crystal & symmetry & system & theory & remark & result \\
\hline
YLiAu4 & R3m & in the unit cell of YPdAu4 & HSEsol & - & calculated band gap 0.00 eV \\
In3AlBi4 & Pm & - & DFT (LDA) & - & calculated band gap 0.00 eV \\
Y4TeSe3F4 & Cm & - & DFT (r2SCAN) & - & density 5.003 g/cm³; mean distance to the nearest neighbour 2.609 Å; lattice constant a 18.49 Å; lattice constant b 4.081 Å; lattice constant c 7.066 Å; β of the conventional cell 97.58 ° \\
In4GaAsSb4 & R3m & - & DFT (PBEsol) & - & energy of formation -0.09 eV/atom \\
NaLiTeO4 & I-4 & ε_[110] = +0.8%, uniaxial & hybrid DFT (HSE06) & - & calculated band gap 4.82 eV \\
GaAlPAs & R3m & -1% uniaxial strain along [0001] & DFT (r2SCAN) & - & lowest optical phonon at the zone centre (negative if imaginary) 77.69 cm⁻¹ \\
Pt7Au & Fm-3m & - & PET-OMat-S (machine-learned potential) & without LO-TO splitting & top optical phonon 187 cm-1 \\
YCuSe2 & R-3m & - & DFT (r2SCAN) & - & static permittivity 9.7 \\